According to r2SCAN, from the optical spectrum, CaInN (P4/nmm) (wavelength: 633, thickness: 10) has an intraband plasma frequency of 4.73 eV.